With HSE06, we obtain for cubic Hf3MgAs4 (space group #221) a formation energy per atom of -1.00 eV atom⁻¹.
Calculations on cubic SrBaFr2F6 (space group #225) (-1% biaxial strain in the (111) plane) with HSE06+BSE yield an index of refraction at 589 nm (excitons included) of 1.569.
Calculations on trigonal Hf2P2Se (space group #164) with r2SCAN yield a me* of 0.37 mₑ.
With vdW-DF-cx, we obtain for monoclinic YLaRb2Te4 (space group #10) an average volume per atom of 38.3 Å³/atom.
Calculations on tetragonal Hg2SiSe4 (space group #82) with MACE-MPA-0 (machine-learned potential) yield a formation energy per atom of -0.31 eV atom⁻¹.
With r2SCAN, we obtain for trigonal W2InScO8 (space group #164) (remark: without LO-TO splitting) a maximum zone-center phonon frequency (no LO-TO splitting) of 1013 cm-1.
With PBEsol, we obtain for tetragonal TiZrBa2N4 (space group #99) (+1.2% biaxial strain in the (001) plane) (remark: without LO-TO splitting) a maximum zone-center phonon frequency (no LO-TO splitting) of 774 cm-1.
With r2SCAN, we obtain for trigonal ZrK2F6 (space group #162) a me* of 2.36 mₑ.
With r2SCAN, we obtain for CsRb2Na3P2 (space group R-3m) (remark: doubtful) an orientationally averaged effective hole mass (harmonic average) of 1.449 mₑ.
With PET-OMAD-S (machine-learned potential), we obtain for cubic GaIrHfMg (space group #216) an average volume per atom of 16.1 Å³/atom.
With TPSS, we obtain for TiRhAl2 (space group I4/mmm) (at 4.5 GPa) a DOS near EF (about ±0.2 eV) of 0.793 states/eV per atom, an average band velocity magnitude at EF of 2.323 10⁵ m/s, a near-EF spin polarization of 77.51 % and a maximum atom-resolved spin moment of 0.922 μB.
Calculations on Ti3CN2 (space group Cm) with PET-OMAD-S (machine-learned potential) yield an average volume per atom of 9.8 Å³/atom.